First-principles data

Q: What does RPBE give for a single Nb adatom at a close-packed step of fcc Co(100) (remark: the adatom is metastable, as it's lower once it enters or rearranges the surface)?
A: The distance to the nearest Co atom (at the step's foot) is 2.42 Å, the Bader charge (at the step's foot) is 0.77 e and the magnitude of its Hirshfeld spin moment (at the step's foot) is 1.00 μB.